Within detailed balance with unit sticking on RPBE//rev-vdW-DF2, molecularly adsorbed 1,3-cyclopentadiene on Mo(111) (remark: the same calculation in rev-vdW-DF2 missed its lab check on binding energies) is found to have a log10 of the rate constant for desorption in s⁻¹ at 200 °C of 7.3, a log10 of the rate constant for desorption in s⁻¹ at 300 °C of 9.1 and a log10 of the rate constant for desorption in s⁻¹ at 400 °C of 10.4.
atomic I adsorbed on Mo/Si-terminated tetragonal MoSi2(110) was studied in detailed balance with unit sticking on optB88-vdW//rev-vdW-DF2 (remark: the same calculation in rev-vdW-DF2 missed its lab check on binding energies), where its log10 of the rate constant for desorption in s⁻¹ at 200 °C equals -16.5, its log10 of the rate constant for desorption in s⁻¹ at 300 °C equals -11.2 and its log10 of the rate constant for desorption in s⁻¹ at 400 °C equals -7.5.
Within detailed balance with unit sticking on optB88-vdW//rev-vdW-DF2, the IrO2 adsorbate on Ir(111) (remark: the same calculation in rev-vdW-DF2 missed its lab check on binding energies) is found to have a log10 of the rate constant for desorption in s⁻¹ at 200 °C of -25.2, a log10 of the rate constant for desorption in s⁻¹ at 300 °C of -17.8 and a log10 of the rate constant for desorption in s⁻¹ at 400 °C of -12.6.
H2 adsorbed on Ru(0001) was studied in detailed balance with unit sticking on RPBE//rev-vdW-DF2 (remark: the same calculation in rev-vdW-DF2 missed its lab check on binding energies), where its log10 of the rate constant for desorption in s⁻¹ at 200 °C equals 11.6, its log10 of the rate constant for desorption in s⁻¹ at 300 °C equals 12.0 and its log10 of the rate constant for desorption in s⁻¹ at 400 °C equals 12.3.